Compound; Symmetry; Functional; Result; measured
tetragonal yttrium fluorosulfide; -; r2SCAN+rVV10; calculated band gap 1.72 eV; -
Zn2SeBr2; P-4m2, tetragonal; HSE06+D3; magnetization M 0.00 μB/atom; -
CuBeSi; F-43m; r²SCAN; magnetization M 0.00 μB/atom; -
Hg2Sr2SeS3; Pm, monoclinic; PBEsol; mass density 5.34 g/cm3; -
alpha-manganese tetrafluoride; -; r2SCAN+U; ΔHf -2.43 eV/atom; MnF4 (phase not stated): formation enthalpy -1108 kJ/mol (298 K)
TeBr2F2; Fmm2; r²SCAN; "mass density 3.80 g/cm3; energy relative to the most stable decomposition products 105 meV per atom; cohesive energy (E_coh) 2.56 eV/atom"; -
HgICl; Pmm2, orthorhombic; HSE06+D3; ΔHf -0.54 eV/atom; -
β-indium monoselenide; -; r²SCAN; "highest hole effective mass in any crystal direction 1.70 m_e; energy separation between the highest and second-highest valence bands at the VBM k-point 1.14 eV; smallest vertical gap to the next band up among states near the conduction band edge 1.14 eV; closest approach in energy of the top valence band to the next lower band around the VBM 0.98 eV; electron effective mass averaged in the layer plane from r2SCAN 0.15 m_e"; InSe (hexagonal): hole mass 0.5 m_e (in the basal plane)
AgTaO3 (silver tantalate); R-3c, rhombohedral; r2SCAN+rVV10; "highest hole effective mass in any crystal direction 3.574 m_e; energy separation between the highest and second-highest valence bands at the VBM k-point 0.18 eV; n-type Nv*K* 6.6"; -
GaCuK2P2; Pmmn, orthorhombic; r2SCAN+rVV10; calculated band gap 0.22 eV; -
CdCa2Li6O6; R-3, rhombohedral; HSE06; calculated minimum vertical gap between the valence and conduction bands 5.16 eV; -
AlV4GeC2; P-6m2, hexagonal; phonons alone in PBEsol, at 300 K; electronic mean free path ℓ at room temperature 8.8 nm; -
InRh2Sc; P4/mmm, tetragonal; r²SCAN; resistivity ρ at 300 K 15.8 μΩ·cm; -
AlVO4 (aluminum vanadate); Pc, monoclinic; the Bethe-Salpeter equation (on r2SCAN's bands); "Eb^BSE (lowest singlet exciton) 0.338 eV; E(S1) − E(T1) 14.3 meV"; -
CaTiOF4; P21/c; at 0 K, the Pockels tensor; "largest linear electro-optic coefficient at constant strain 0.00 pm/V; clamped (n³r/ε)_max with ε along the field 0.00 pm/V; highest clamped EO figure of merit n³r 0.00 pm/V"; -
USr2O5; P21/c, monoclinic; r²SCAN; atomic volume 16.3 Å³ per atom; -